Computed values

Compound & Space group & System & Theory & Remark & Base-10 logarithm of the mass-action constant for pair formation at 100 °C (dilute solution, concentrations per host atom) & Base-10 logarithm of the mass-action constant for pair formation at 400 °C (dilute solution, concentrations per host atom) \\
\hline
Cu & Fm-3m & B-N pair (interstitial B and interstitial N), 108-site supercell & r2SCAN & not checked against measurements; the lone B has another site of nearly the same energy; only an order of magnitude, with no vibrational entropy & 5.6 & 3.7 \\